Compound, Symmetry, System, Method, E_form [eV atom⁻¹]
Sc2NiIr, Fm-3m, -, r2SCAN, -0.83
orthorhombic NaSr₄AuS₄, "Cmcm, #63", -, r2SCAN, -2.02
monoclinic Ga₃Te₂Se, "Cm, #8", -, rev-vdW-DF2, -0.40
monoclinic Ag₂Hg₂InV₃O₁₂, "Cc, #9", -, r2SCAN, -1.68
triclinic Sr₇LaIr₄Ta₄O₂₄, "P1, #1", -, r2SCAN, -2.67
monoclinic Ba₂Cu₂ThSe₅, "C2/m, #12", -, HSE06, -1.67
tetragonal Pt₁₂In₁₂Ge₁₆H, "P4/mmm, #123", no spin, r2SCAN, -0.32
hexagonal HfTi₂Mo₃C₆, "P6₃22, #182", -, r2SCAN, -0.62
Hf6Pd2CuAl3, R-3m, -, r2SCAN, -0.48
orthorhombic LuMgAlO₄, "Pnma, #62", -, r2SCAN, -3.36
perovskite ZnGeO₃, "Pnma, #62", -, r2SCAN, -1.67
monoclinic Cd(NH₃)₂F₂, "C2/m, #12", -, r²SCAN+D4, -0.99